Computed values

Compound  System  Theory  Remark  Result
N₂H₄* → 2 NH₂* step on Ir(211) bearing an adlayer of 9.1 NH/nm²  1.09 nm² of surface per periodic cell  harmonic transition-state theory on rev-vdW-DF2  this method missed its lab check on clean surfaces' barriers; the layer rearranges into a higher form than its reference, and a lower one may exist; the barrier may be too high, as the path starts above the reactants' lowest state; the saddle has no imaginary mode on a rigid slab; the barrier may be too low, as DFT didn't follow the whole path  log10 of the backward rate constant in s⁻¹ (300 °C, per site at unit coverages) -3.9
pristine (1̄11) facet of m-HfO₂  Zr atom (in C6H18N3Zr; bonded to 3 N, and to 3 O of the surface) of the adsorbed product of the step Zr(NMe2)4 → Zr(NMe2)3* + NMe2*, areal coverage of 0.76 per square nanometer  r2SCAN on r2SCAN+rVV10 geometries  the product may have lower forms  Bader charge of Zr (ground state) 2.46 e; Bader charge of Zr (with the core hole, counting its charge) 2.41 e; adsorbate's gain of Bader electrons with the core hole (which overstates the charge transfer) 0.42
transition state of the gas-phase oxidative addition Ru(CH3)Cp(CO) + CH3OH → RuH(CH3O)(CH3)Cp(CO)  singlet pathway  ωB97X-D3(BJ)  -  magnitude of the imaginary frequency 973 cm-1; total Hirshfeld charge on the first reactant's atoms 0.22 e
(111) SrTiO₃/BaZrO₃ perovskite SL  3/1 SL, zero-stress cell, space group 146 (R3), pseudocubic frame, a ≤ b ≤ c  r2SCAN+rVV10  this method missed its lab check; functionals disagree on how polar it is; the cell is polar, so this may be a frozen ferroelectric's response; omits the quantum motion that keeps real SrTiO3 non-polar  soft-mode share of the ionic permittivity along a 0.22; soft-mode share of the ionic permittivity along b 0.22; soft-mode share of the ionic permittivity along c 0.22
non-crystalline SiO₂ with Si-CH₃ groups at 4.1 per nm²  one impact of a neutral 15 eV Ar atom, normal-incidence trajectory aimed 0.1 Å off the centre of the widest gap between topmost atoms, 1.83 Å from O 1.7 Å below the top and 1.53 Å from O 2.5 Å below the top, slab at 0 K  r2SCAN molecular dynamics  one trajectory, not a mean; a learned potential made the glass  greatest depth of the Ar (below the host's highest atom, negative above it) 2.34 Å; closest approach of the projectile to any H atom 2.73 Å; closest approach of the projectile to any O atom 1.98 Å; closest approach of the projectile to any Si atom 1.92 Å
O vacancy with added NH near the interface of amorphous Al₂O₃ on amorphous InGa₃Zn₂O₈  0.7 Å deep in a-Al₂O₃, measured from interface 1  HISS  one site in one model; a metastable level in HSE06; includes a wider rearrangement of the stack; the same calculation in HSE06 missed its lab check  transition level above valence band of amorphous InGa3Zn2O8 (+2/+1) 2.94 eV
Si(100)-(2×1), with one H on each dimer atom  band of the antisymmetric deformation of CH3 bonded to O (6 modes per cell) at the reacting site after the step Si-H* + Hf(OMe)4 → Si-Hf(OMe)3* + MeOH, 1.2 nm² cell  r2SCAN+rVV10  the product may have lower forms  harmonic wavenumber (intensity-weighted mean) 1482 cm-1; harmonic wavenumber with D in place of H 1068 cm-1
initially clean Nb(110) after adsorption of 1.1 O atoms per nm²  removal of one surface atom as Nb(g), simulation cell with a 0.92 nm² cross-section parallel to the surface  r2SCAN+rVV10  not checked against measurements; an upper bound  removal energy (at the easiest site found, with any ligands taken from the surface) 7.81 eV
unmodified GaN (101̄0) surface  ordered monolayer of the amine C6H7N (R-NH2 → RNH2*, R = phenyl), 2-molecule cell, 2.43 molecules/nm²  r2SCAN+rVV10 on rev-vdW-DF2 geometries  this kind of calculation missed its lab check; such changes were mostly too negative; protons moved, so the layer isn't quite the equation's product  change in work function on coating (the step in the vacuum level, with no band bending) -1.01 eV
orthorhombic (Pca2_1) Hf₀.₅Zr₀.₅O₂(001) ferroelectric capacitor with Ti-terminated TiN(111) electrodes at zero bias  8 cation planes thick, ordered alloy, rock-salt TiN strained to fit the film, abrupt single-domain model, polarization counted from cubic fluorite, with W in place of all the outermost cations and 1 O added for each outermost cation at its top interface  LDA on r2SCAN+rVV10 geometries  not checked against measurements  energy difference between the polarities (polarized up minus down) -1.10 J/m²
amorphous oxide of In and Ga in the atomic ratio 1:5  O atom (bonded to 1 In and 2 Ga; to 2 In and 1 Ga without the defect; 2.33 Å from the defect) at interstitial H (charge -1; as a hydroxyl; nearest metals Ga at 2.2 Å, In at 2.6 Å, Ga at 2.8 Å, Ga at 2.8 Å and Ga at 3.1 Å)  LAK on r2SCAN geometries  such values missed their lab check; a learned potential made the glass; metals trap two of the electrons, and in HSE06 such forms are almost never as stable as charge +1; includes a lasting rearrangement of the glass  quadrupole coupling C_Q of ¹⁷O 3.72 MHz
α-Al₂O₃  nitrogen–copper defect pair (N_O–Cuᵢ), charge +2, spin 1, about C1 symmetry, nucleus: Al with 5 O at 1.83 to 1.99 Å and 1 N at 2.03 Å, 3.65 Å from the atom with the most spin  HSE06  the isotropic part lacks core polarization  principal ²⁷Al hyperfine value (smallest in size) 3.79 MHz; principal ²⁷Al hyperfine value (middle in size) 3.96 MHz; principal ²⁷Al hyperfine value (largest in size) 8.85 MHz
SiOCN glass (H atomic fraction 11%, model stoichiometry Si₄₀O₄₀N₁₈C₁₀H₁₄)  one Ne atom, at one cell's bottleneck, in a ring of 8 Si, 2 C, 1 N and 5 O atoms, centred 2.07 Å from the nearest atom of the undisturbed glass, closest contact Ne to H 2.28 Å, at the transition state  r2SCAN+rVV10  the glass is a bond-switching model  Bader charge of Ne -0.04 e; largest displacement of an atom of the glass 0.95 Å; strain energy of the glass 0.19 eV
gaseous Mo(CO)5(thf)⁻  doublet, in loosely held pieces, anion of: pentacarbonyl(tetrahydrofuran)molybdenum  ωB97X-D3(BJ)  -  zero-point energy 4.325 eV
amorphous oxide of In and Zn in the atomic ratio 5:1  In atom (bonded to 6 O; 2.61 Å from the defect) at interstitial H (charge +1; as a hydroxyl; nearest metals In at 2.6 Å, In at 2.7 Å, In at 2.8 Å, In at 2.9 Å and In at 3.0 Å)  LAK on r2SCAN geometries  such values missed their lab check, which had only other elements; a learned potential made the glass  quadrupole coupling C_Q of ¹¹⁵In 243 MHz
SiHI2 adsorbed on Ni/Si-terminated NiSi(111) precovered with 0.6 iPr-dad per nm²  1.54 nm² cell, iPr-dad: 1,4-diisopropyl-1,4-diazabutadiene  rev-vdW-DF2  this method missed its lab check on clean surfaces; an adsorbed state may be short-lived; the clean surface's cell may differ in width  change in adsorption energy from the clean surface (positive if weaker) 0.01 eV